DFT results

- AlGaCu2O4 (space group P-3m1, #164): r2SCAN meta-GGA square root of the c-axis mean-square displacement (MSD) of Cu at 298 K 0.056 Å, rms vibrational amplitude of copper in a direction perpendicular to c at 298 K 0.105 Å, square root of the c-axis mean-square displacement (MSD) of Ga at 298 K 0.069 Å, rms vibrational amplitude of gallium in a direction perpendicular to c at 298 K 0.056 Å, square root of the c-axis mean-square displacement (MSD) of Al at 298 K 0.065 Å, rms vibrational amplitude of aluminum in a direction perpendicular to c at 298 K 0.058 Å
- IrBa2O4 (space group I4/mmm, #139): r2SCAN meta-GGA slope of ω(P) for the highest-energy phonon 12.0 cm-1/GPa, −∂ln ν/∂ln V for the topmost phonon mode 2.71, minimum mode Grüneisen parameter for frequencies at or above 50 cm-1 0.44, bulk modulus B 124 GPa
- InSiSe3 (space group C2/m): r2SCAN and r2SCAN+rVV10 high-frequency dielectric constant 7.73, phonon contribution to the static permittivity 6.76, optical refractive index 2.78, optical birefringence 0.293, normal-incidence reflectance below the band gap 0.222, electronic contribution to the polarizability 20.9 Å³ per formula unit
- Pb2AgBr5 (space group C2/c, #15), positive charge carriers (holes): r2SCAN + SOC S (300 K, doping 1e+18 cm⁻³) 555 μV/K, S (300 K, doping 1e+19 cm⁻³) 357 μV/K, S (300 K, doping 1e+20 cm⁻³) 161 μV/K, S (300 K, doping 1e+21 cm⁻³) 26 μV/K
- GaPd2Zr2Sb (space group I-42d, #122): r2SCAN meta-GGA max. thickness-shear k² 0.7 %, maximum effective transverse piezoelectric stress constant of a clamped thin film 0.31 C m⁻², highest piezoelectric harvester figure of merit 0.48 GPa
- Cu2HgSiTe2Se2 (space group C2): r2SCAN + SOC (remark: The undoped crystal's own electrons and holes change the coefficient by 10 μV/K or more up to 10¹⁹ per cm³ at 600 K and up to 10²⁰ at 900 K, and the second set's often at heavier doping and lower temperature too. Those values, of which some even have their sign reversed, hang on the gap, and on giving electrons and holes the same relaxation time. r2SCAN usually makes a gap too narrow. HSE06 gives these bands a gap of 0.76 eV) Seebeck coefficient along the most conductive principal axis at room temperature without doping -68 μV/K, Seebeck coefficient along the most conductive principal axis at 600 K without doping -71 μV/K, Seebeck coefficient along the most conductive principal axis at 900 K without doping -117 μV/K, Seebeck coeff. (intrinsic, 2nd most conductive direction, 300 K) -261 μV/K, Seebeck coeff. (intrinsic, 2nd most conductive direction, 600 K) -188 μV/K, Seebeck coeff. (intrinsic, 2nd most conductive direction, 900 K) -161 μV/K
- 1T-ZrSe2 (space group P-3m1), at 300 K: r2SCAN+rVV10 lattice contribution to the thermal conductivity parallel to a 11 W m⁻¹ K⁻¹, κph ∥ b 11 W m⁻¹ K⁻¹, c-axis lattice thermal conductivity 2.2 W m⁻¹ K⁻¹
- AgP15 (space group P-1, #2), temp. 300 K: r2SCAN+rVV10 lattice contribution to the thermal conductivity parallel to a 2.0 W m⁻¹ K⁻¹, κph ∥ b 4.1 W m⁻¹ K⁻¹, c-axis lattice thermal conductivity 1.4 W m⁻¹ K⁻¹
- RbCoCrF6 (space group C2/m): r2SCAN+U (remark: has imaginary modes; without LO-TO splitting) highest optical phonon frequency at Γ 614 cm⁻¹
- anti-CdI2-type dititanium monoxide, temp. 600 K: r2SCAN meta-GGA (remark: metallic, and in good metals electrons carry most of the heat; by r2SCAN, their part is 38 W/(m K) at 300 K; the lattice part leaves out scattering by electrons, so may be too high) lattice contribution to the thermal conductivity parallel to a 24 W m⁻¹ K⁻¹, κph ∥ b 24 W m⁻¹ K⁻¹, c-axis lattice thermal conductivity 13 W m⁻¹ K⁻¹
- Ga2ZnSe2S2 (space group C2, #5): r2SCAN meta-GGA avg. on-site spring constant k of Zn 100 N/m, avg. on-site spring constant k of Ga 172 N/m, avg. on-site spring constant k of Se 143 N/m, avg. on-site spring constant k of S 146 N/m
- GaMg2CuSe4 (space group I-42m, #121): r2SCAN meta-GGA wavenumber ν̃ of the most intense IR line 282 cm⁻¹, integrated intensity of the strongest infrared absorption band 655 km/mol, combined IR intensity of all vibrational modes 1772 km/mol, ωLO,max 342 cm⁻¹
- LiNH11B3 (space group Cc, #9): r2SCAN meta-GGA refractive index n for polarisation along θ = 35° from z, φ = 180° from x 1.534, nb 1.535, refractive index n for polarisation along θ = 55° from z, φ = 0° from x 1.552
- C4H4BrN2NaO3 (space group C2/c, #15): r2SCAN+rVV10 average frequency weighted by the Na partial VDOS 183 cm⁻¹, average frequency weighted by the C partial VDOS 941 cm⁻¹, average frequency weighted by the O partial VDOS 504 cm⁻¹, average frequency weighted by the N partial VDOS 748 cm⁻¹, average frequency weighted by the H partial VDOS 1665 cm⁻¹, average frequency weighted by the Br partial VDOS 83 cm⁻¹
- sternbergite (Fe2AgS3): r2SCAN meta-GGA energy above hull (E_hull) 6 meV atom⁻¹, cohesive energy per atom 4.01 eV per atom, ρ 4.24 g/cm3 [observed: density = 4.303 g/cm³ (sternbergite, 298 K, X-ray cell volume)]
- TbAl3(BO3)4 (space group R32), at 300 K: r2SCAN meta-GGA lattice contribution to the thermal conductivity along a within one grain of size 100 nm 7.8 W m⁻¹ K⁻¹, lattice thermal conductivity along the b axis within a single 100 nm grain 7.8 W m⁻¹ K⁻¹, κL along c in a single 100 nm grain 7.4 W m⁻¹ K⁻¹